Simulation summary

Q: What does r²SCAN ΔSCF give for an O atom (of a hydroxyl; neighbours Zn at 2.10 Å (which has 5 O), In at 2.23 Å (5 O), Ga at 2.30 Å (4 O); H at 0.970 Å; 0.97 Å from the defect) at interstitial H (charge -1; as a hydroxyl; nearest metals Zn at 2.5 Å, Ga at 2.5 Å, In at 2.7 Å, Ga at 2.8 Å and Ga at 2.8 Å) in amorphous indium gallium zinc oxide with an atomic ratio of In:Ga:Zn = 2:2:1 (remark: a learned potential made the glass; metals trap two of the electrons, and in HSE06 such forms are almost never as stable as charge +1; without the cell's charged background, about 0.2 eV higher per unit of positive charge)?
A: The O 1s XPS binding energy shift vs. the mean over O atoms in the defect-free film is 1.11 eV.

Q: What does r²SCAN+rVV10 give for Al in place of Hf paired with a vacancy of O at the 180° domain wall on (010) in polar orthorhombic (Pca21) HfO2 (with the tetragonal pattern kept and the polar layers in register, charge +1, defect at (0, 0, 0) and (-0.25, -0.25, -0.25) of the non-polar parent's cell, 3-fold O site, one defect per 53 Å² of wall)?
A: The shortest aluminum bond at the most stable domain-wall position is 1.82 Å, the Bader charge of Al at its most stable site at the domain wall is 2.59 e, the shortest bond length of Al in the energetically favored domain is 1.83 Å and the Bader charge of Al in its preferred domain is 2.59 e.